Calculated properties

crystal & space group & system & method & remark & A$_{iso}$(²⁹Si) [MHz] & anisotropic ²⁹Si hyperfine constant b (A∥ = a + 2b) [MHz] \\
\hline
diamond cubic Si & Fd$\bar{3}$m & Si$_{i}$, charge +1, spin 1/2, about C3v symmetry, nucleus: Si with 6 Si at 2.41 to 2.53 Å, part of the defect and with the most spin & PBEsol on HSE06 geometries & this charge is never the stable one; the isotropic part lacks core polarization & -55.5 & -19.7 \\
4H-SiC & - & O$_{i}$, 4H polytype, charge +1, spin 1/2, about Cs symmetry, nucleus: Si with 4 C at 1.86 to 1.89 Å, 4.41 Å from the atom with the most spin, mean of 2 alike & r²SCAN on HSE06 geometries & the isotropic part lacks core polarization & -13.0 & -1.56 \\
α-quartz SiO$_{2}$ & P3$_{2}$21 & V$_{O}$-V$_{O}$ associate, charge -1, spin 1/2, about C2 symmetry, nucleus: Si with 2 O at 1.68 Å and 2 Si at 2.53 Å, with the most spin & r²SCAN on HSE06 geometries & the isotropic part lacks core polarization & -587 & -31.5 \\
beta-Si$_{3}$N$_{4}$ & - & V$_{N}$-Ti$_{Si}$ associate, charge 0, spin 1/2, on the N site with 3 Si at a mean 1.73 Å, about Cs symmetry, nucleus: Si with 4 N at 1.70 to 1.75 Å, 2.96 Å from the atom with the most spin, mean of 2 alike & HSE06 hybrid DFT & the isotropic part lacks core polarization & -14.7 & -0.86 \\